First-principles data

Formula  System  Method  Remark  ν̃_harm [cm⁻¹]
amorphous SiO2 with 4.1 OH per nm²  band of the Si-N stretch of N bonded to two C and Si (mixed with the skeletal bend at Si bonded to two C, N and O; skeletal bend at N bonded to two C and Si; one mode per cell) at the reacting site after the step O-H* + SiMe3(NC4H8) → O-SiMe2(NC4H8)* + CH4, 1.5 nm² cell  rev-vdW-DF2  such values missed their lab check in r2SCAN+rVV10; one small patch, and a learned potential made the glass; the product may have lower forms; less sure, as it couples to atoms that were held  465